Simulation summary

Within LAK on r2SCAN geometries, an O atom (bonded to 3 In and 1 Ga; 2.88 Å from the defect) at interstitial H (charge -1; as H on metal; nearest metals In at 1.8 Å, In at 1.9 Å, Ga at 2.8 Å, Ga at 3.2 Å and In at 3.5 Å) in a-In-Ga-O (cation ratio In:Ga = 3:1) (remark: such values missed their lab check; a learned potential made the glass; usually not the lowest form at this charge; the sign means little, as η is near 1) is found to have a ¹⁷O quadrupolar coupling constant C_Q of 2.24 MHz.
A free-standing [0001] NW (diameter 0.64 nm) of ruthenium metal in P6<sub>3</sub>/mmc (10 atoms/cell) was studied in r²SCAN, where its broken-bond fraction of the ideal bulk-truncated structure (bulk bonds ≤ 3.17 Å) equals 40 % and its fraction of undercoordinated atoms in the ideal bulk-cut structure equals 100 %.
Within harmonic transition-state theory on r2SCAN+rVV10//rev-vdW-DF2, the reaction Mo(HN(CH3)2)(N(CH3)2)2(NH)* → Mo(N(CH3)2)2(NH)* + HN(CH3)2* on Mo/N-terminated β-Mo2N(001) (remark: the same calculation in rev-vdW-DF2 missed its lab check on barriers; the barrier may be too low, as DFT didn't follow the whole path) is found to have a log₁₀ of the forward rate constant k<sub>f</sub> (s⁻¹) at 200 °C of 3.1, a log₁₀ of the forward rate constant k<sub>f</sub> (s⁻¹) at 300 °C of 5.1, a log₁₀ of the forward rate constant k<sub>f</sub> (s⁻¹) at 400 °C of 6.5 and a lg(k<sub>rev</sub>/s⁻¹) at 300 °C, site-normalised, unit coverages of 1.6.
Within HSE06, an interstitial Mo atom (Mo<sub>i</sub>) in indium(III) phosphide (remark: a lower state may be missing; a further charge may be stable; this method missed its lab check) is found to have a lower limit of the stable charge states of 0.00 e.
An Al dopant on a Zr site (Al<sub>Zr</sub>) in monoclinic zirconium oxide in P2<sub>1</sub>/c (charge +1, spin 1, about C1 symmetry, nucleus: Zr with 7 O at 2.03 to 2.28 Å, 2.28 Å from the atom with the most spin) was studied in HSE06 (remark: a lower, rearranged state exists; the isotropic part is numerically unsure by about 3 MHz; the isotropic part lacks core polarization), where its A(⁹¹Zr) principal value (smallest in magnitude) equals 8.43 MHz, its A(⁹¹Zr) principal value (middle in magnitude) equals 9.35 MHz and its A(⁹¹Zr) principal value (largest in magnitude) equals 10.4 MHz.
the gas-phase ligand exchange Ni(acac)2 + BH3 → NiH(acac) + BH2OC(CH3)(CHC(CH3)(O)) (acac: acetylacetonate) was studied in PW6B95-D3(BJ)//ωB97X-D3(BJ) (remark: not checked against measurements; a ground state's spin is unsure), where its molar reaction enthalpy Δ<sub>r</sub>H at T = 298 K equals -11.1 kJ/mol.
Within LAK on r2SCAN geometries, an In atom (neighbours O at 2.14, 2.14, 2.15, 2.18 and 2.24 Å; nearest metal Zn at 3.08 Å; 2.29 Å from the defect) at an O vacancy (charge +1; the missing O was bonded to 2 In, 1 Ga and 1 Zn; nearest metals Ga at 1.9 Å, Zn at 2.0 Å, In at 2.2 Å, In at 2.3 Å and In at 3.7 Å) in a-InGaZnO<sub>4</sub> obtained at a quenching rate of 270 K ps⁻¹ (remark: not checked against measurements; a learned potential made the glass; it may ionize in a larger cell; the isotropic part lacks core polarization; this form is never the stable one in HSE06) is found to have a Fermi contact term for ¹¹⁵In of 670 MHz, a smallest-magnitude principal value of the ¹¹⁵In hyperfine tensor of 657 MHz, a ¹¹⁵In A-tensor principal value (middle by absolute value) of 659 MHz and a ¹¹⁵In hyperfine coupling tensor principal component (largest in magnitude) of 694 MHz.
Within detailed balance with unit sticking on optB88-vdW//rev-vdW-DF2, the Hacac/Mo(111) adsorption system (Hacac: acetylacetone (enol)) (remark: the same calculation in rev-vdW-DF2 missed its lab check on binding energies) is found to have a log10 k<sub>des</sub> (s⁻¹) at 200 °C of -7.7, a log10 k<sub>des</sub> (s⁻¹) at 300 °C of -3.0 and a log10 k<sub>des</sub> (s⁻¹) at 400 °C of 0.3.
Within r2SCAN+rVV10, an isolated N adatom on Ti(0001) (remark: not checked against measurements) is found to have an adatom adsorption energy, E<sub>ads</sub> = E(slab+atom) − E(slab) − E(atom) of -7.802 eV.
BaAg<sub>2</sub>Ge<sub>2</sub> in I4/mmm (at the r2SCAN equilibrium geometry) was studied in PBEsol, where its ballistic-limit conductance per cross-sectional area, current crossing the (001) plane equals 0.596 ×10¹⁵ S/m², its ballistic-limit conductance per cross-sectional area, current crossing the (100) plane equals 0.439 ×10¹⁵ S/m², its ballistic-limit conductance per cross-sectional area, current crossing the (110) plane equals 0.431 ×10¹⁵ S/m², its ballistic-limit conductance per cross-sectional area, current crossing the (101) plane equals 0.467 ×10¹⁵ S/m² and its ballistic-limit conductance per cross-sectional area, current crossing the (111) plane equals 0.449 ×10¹⁵ S/m².
Within PBE0-D3(BJ)//ωB97X-D3(BJ), the gas-phase dissociation GaH3(OH2) → GaH2(OH2) + H (remark: not checked against measurements) is found to have a bond dissociation energy D_0 of 3.36 eV.
Within r2SCAN+rVV10//rev-vdW-DF2, the reaction 2 IrSi(s) + SiH2Cl2(g) → 1/2 Ir4Si5(s) + 1/2 SiCl4(g) + H2(g) (remark: not checked against measurements) is found to have a ΔE<sub>elec</sub> of reaction of -0.38 eV, a Δ<sub>r</sub>G at 200 °C, p<sub>i</sub> = 1 bar for every gas of -0.51 eV, a Δ<sub>r</sub>G at 300 °C, p<sub>i</sub> = 1 bar for every gas of -0.53 eV and a Δ<sub>r</sub>G at 400 °C, p<sub>i</sub> = 1 bar for every gas of -0.55 eV.
the electron-induced loss of a singly charged oxygen cation from gas-phase TaO<sub>2</sub>I leaving neutral TaOI and 2 free electrons was studied in CCSD(T)//ωB97X-D3(BJ) (remark: not checked against measurements; a ground state's spin is unsure), where its 0 K thermochemical limit for the reaction equals 20.58 eV.
Within ωB97M-V//ωB97X-D3(BJ), the ionizing electron–H<sub>3</sub>PO<sub>3</sub> collision producing HOPHO + OH⁺ + 2e in the gas phase (parent molecule: phosphonic acid) (remark: not checked against measurements) is found to have a 0 K thermochemical limit for the reaction of 18.04 eV.
an isolated pair of neutral H and Mo atoms (lowest electronic state found, relative to the separate atoms) was studied in scalar-relativistic ωB97M-V (remark: not checked against measurements), where its interaction energy ΔE<sub>int</sub> at 1.2 Å equals 0.924 eV, its interaction energy ΔE<sub>int</sub> at 1.3 Å equals -0.592 eV and its interaction energy ΔE<sub>int</sub> at 1.4 Å equals -1.539 eV.
An O atom (bonded to 1 In and 2 Zn; 3.11 Å from the defect) at an O vacancy holding one H (charge +1; as H on metal; the missing O was bonded to 3 In; nearest metals In at 2.1 Å, In at 2.1 Å, In at 2.6 Å, In at 3.3 Å and Zn at 3.5 Å) in amorphous 2:1:2 indium-gallium-zinc oxide was studied in r²SCAN (remark: not checked against measurements; a learned potential made the glass; without the cell's charged background, about 0.2 eV higher per unit of positive charge; with the core hole its sign may differ), where its O 1s XPS binding energy shift (initial-state approximation) referenced to the mean of all O sites in the defect-free film equals -0.08 eV and its initial-state O 1s core-level shift (CLS) from the same atom's binding energy in the pristine structure equals 0.05 eV.
gaseous Mo(NtBu)F2 (name: (tert-butylimido)difluoromolybdenum) was studied in ωB97X-D3(BJ), where its zero-point vibrational energy equals 3.562 eV.
Within CCSD(T)//PBE0-D3(BJ), the gas-phase reaction TaCl4(NiPr2) → TaCl4 + NiPr2 (remark: not checked against measurements) is found to have a ΔH<sub>diss</sub>(298 K) of the bond of 318.6 kJ/mol.
Within binary-encounter-Bethe (BEB) theory on Hartree-Fock orbitals with an ωB97M-V threshold, gaseous C2H2 (name: acetylene) (remark: not checked against measurements) is found to have an electron energy at the ionization cross section maximum of 72 eV.
Within r2SCAN on HSE06 geometries, an interstitial Ta atom (Ta<sub>i</sub>) in beta-trisilicon tetranitride (charge +2, spin 3/2, about S6 symmetry, nucleus: N with 3 Si at 1.72 to 1.74 Å, 3.28 Å from the atom with the most spin, mean of 6 alike) is found to have a ¹⁴N quadrupole coupling constant e²qQ/h of -2.24 MHz and a Voronoi spin population of the atom of 0.036 electrons.
Within harmonic transition-state theory on optB88-vdW//rev-vdW-DF2, the reaction TiCpCl3* + H* → TiCl3* + CpH* on Al-terminated γ-TiAl(110) (remark: the same calculation in rev-vdW-DF2 missed its lab check on barriers; the path may rise further; only an estimate, as no saddle converged) is found to have a log10 k<sub>fwd</sub> (s⁻¹ per site, unit coverages) at 200 °C of 2.5, a log10 k<sub>fwd</sub> (s⁻¹ per site, unit coverages) at 300 °C of 4.1, a log10 k<sub>fwd</sub> (s⁻¹ per site, unit coverages) at 400 °C of 5.3 and a lg(k<sub>rev</sub>/s⁻¹) at 300 °C, site-normalised, unit coverages of 8.0.
Within r²SCAN, bismuth interstitial in amorphous WN (inserted into the largest voids, then relaxed, average over sites) (remark: a learned potential made the glass) is found to have a q<sub>Bader</sub>(Bi) at the lowest-barrier saddle point of 0.51 e, a V<sub>Bader</sub>(Bi) at the lowest-barrier saddle point of 22.9 Å³, a local moment on the Bi atom at the top of the lowest migration barrier of 0.0 Bohr magnetons and a minimum Bi–neighbour separation at the saddle point of the most facile hop of 2.45 Å.
Within scalar-relativistic PBE0, an isolated pair of neutral Ru and Hg atoms (lowest electronic state found, spin-unrestricted) (remark: unlike r2SCAN's) is found to have a 2M_S at R = 1.5 Å of 0.00, a 2M_S at R = 1.6 Å of 0.00 and a 2M_S at R = 2.2 Å of 2.
Within r²SCAN, a free-standing [100] NW (diameter 1 nm) of iridium in Fm-3m (21 atoms per unit cell, T = 300 K, transport along the wire axis) (remark: not checked against measurements) is found to have a ballistic conductance at -0.2 eV relative to the Fermi level of 12.4 G₀, a ballistic conductance at -0.1 eV relative to the Fermi level of 12.3 G₀, a ballistic conductance at +0.1 eV relative to the Fermi level of 7.30 G₀ and a ballistic conductance at +0.2 eV relative to the Fermi level of 7.74 G₀.
Within r2SCAN+rVV10, one H2 molecule in amorphous TiSi<sub>2</sub>O<sub>6</sub> network (one amorphous cell, at its Ti3Si4O7 ring bottleneck, nearest atom 2.22 Å from the center in the gas-free matrix, minimum penetrant–matrix distance H–O 2.05 Å) (remark: not checked against measurements; a learned potential made the glass) is found to have an overall permeation barrier along the optimal minimum-energy path (MEP) through the glass, referenced to the isolated gas species of 0.34 eV, a bottleneck energy of the easiest diffusion path through the glass, relative to the most stable site of 0.53 eV and a zero-point energy correction to the permeation barrier of 0.14 eV.
Within r2SCAN+rVV10, pseudomorphic Ru on Ti(0001) (1 monolayer) (remark: the slab's magnetism may be an artefact; includes a change of the substrate itself) is found to have a vacuum level relative to the Fermi level of 4.48 eV, a minimum interatomic distance between the first monolayer and substrate Ti of 2.30 Å, a magnitude of the Hirshfeld spin moment per top-layer atom of 0.00 Bohr magnetons and a top-layer d-band center, ε<sub>d</sub> − E<sub>F</sub> of -1.25 eV.
Within r2SCAN + a Boltzmann size-effect model, Ti<sub>2</sub>AlN MAX phase ((11-20)-oriented single crystal, current direction [1-100], completely diffuse boundary scattering at the surfaces) (remark: not checked against measurements; its bulk resistivity comes from a calculation that missed its lab check) is found to have a 295 K resistivity of a 5 nm-thick film of 29.6 uOhm cm, a 295 K resistivity of a 10 nm-thick film of 22.8 uOhm cm and a 295 K resistivity of a 20 nm-thick film of 19.1 uOhm cm.
the argon–tantalum neutral-atom pair in isolation (lowest electronic state found, classical scattering, repulsive part of the potential, vs. center-of-mass energy) was studied in scalar-relativistic r2SCAN (remark: not checked against measurements), where its momentum-transport cross section for collisions at 100 eV equals 4.30 Å², its momentum-transport cross section for collisions at 300 eV equals 2.61 Å², its momentum-transport cross section for collisions at 1000 eV equals 1.39 Å² and its momentum-transport cross section for collisions at 3000 eV equals 0.718 Å².
Within HSE06, a Zr dopant on a Hf site (Zr<sub>Hf</sub>) in m-hafnium dioxide (charge-neutral) is found to have a minimum principal value of the onsite force-constant tensor Φ<sub>ii</sub> of the zirconium atom of 23.2 eV/Å², a middle eigenvalue of the on-site force-constant matrix of Zr of 24.9 eV/Å² and an on-site IFC of Zr (stiffest axis) of 25.3 eV/Å².
Within r2SCAN+rVV10, the reaction Si-O + NH3 → Si-NH2 + H-O of one molecule with one Si-O bond in Si<sub>40</sub>O<sub>70</sub> model of amorphous SiOₓ with x = 1.75 (for cleavage of one representative 1.63 Å bond between the attacked Si, bound to 3 O and 1 Si, and the leaving O, bridging 2 Si at 144°) (remark: the glass is a bond-switching model) is found to have a ΔZPE of the pre-reaction complex (vs. free molecule + bare glass) of 0.06 eV and a zero-point correction to E<sub>TS</sub>, with the free gas and the empty glass as reference of 0.02 eV.
A Zn atom (bonded to 4 O; 3.45 Å from the defect) at interstitial H (charge +1; as a hydroxyl; nearest metals Zn at 2.4 Å, Zn at 2.6 Å, Zn at 2.6 Å, In at 2.7 Å and In at 2.8 Å) in a-In-Zn-O (cation ratio In:Zn = 1:2) was studied in LAK on r2SCAN geometries (remark: such values missed their lab check; a learned potential made the glass), where its ⁶⁷Zn quadrupole coupling constant (C_Q) equals 22.5 MHz.
the gas-phase ion-pair formation e⁻ + FeCpH(CO) → FeCp(CO)⁺ + H⁻ + e⁻ was studied in r2SCAN-D4//ωB97X-D3(BJ) (remark: not checked against measurements; a ground state's spin is unsure), where its 0 K thermochemical limit for the reaction equals 9.12 eV.